First-principles data

According to PBEsol, YbNi4P2(001) (space group P4_2/mnm, no. 136) (3.5 Å film) has an electron work function of 4.1 eV.